DFT results

amorphous In-Ga oxide (In:Ga = 2:1), O atom (bonded to 3 In; 3.04 Å from the defect) at an O vacancy (charge 0; the missing O was bonded to 4 In; nearest metals In at 1.9 Å, In at 2.1 Å, In at 2.2 Å, In at 2.6 Å and In at 3.6 Å) / LAK on r2SCAN geometries (remark: such values missed their lab check; a learned potential made the glass; it may ionize in a larger cell) / C_Q (e²qQ/h) of ¹⁷O 4.95 MHz
the reaction O2* → 2 O* on Ru(0001) precovered with 2.0 tmm per nm², 1.02 nm² cell, tmm: trimethylenemethane / harmonic transition-state theory on rev-vdW-DF2 (remark: this method missed its lab check on clean surfaces' barriers; no saddle, as the path falls straight to the products) / log10 of the reverse rate constant in s⁻¹ at 300 °C, per site at unit coverages -17.1
freestanding HfO₂ membrane with (011) faces and 8 cation layers, derived from the centrosymmetric Pbcn polymorph, indices defined for lattice constants 4.9, 5.7, 5.2 Å, nothing adsorbed / r2SCAN+rVV10 (remark: not checked against measurements) / surface energy (mean of both faces) 2.07 J m-2 / energy difference E − Em (m: bulk monoclinic P21/c phase) 732.5 meV per cation / total energy of the corresponding bulk phase relative to the bulk m-phase (P21/c) 120.4 meV per cation / absolute difference in E_vac between the top and bottom surfaces 0.00 eV
H-capped silicon (100)-(2×1) surface, one H on each atom of the dimers, Ge2H6 adsorbed, surface cell area 1.18 nm², p = 10 Pa / transition-state theory on HSE06-D3(BJ)//r2SCAN+rVV10 (remark: not checked against measurements) / base-10 logarithm of the equilibrium fractional coverage of the intact adsorbate at 250 °C, without reactions -7.4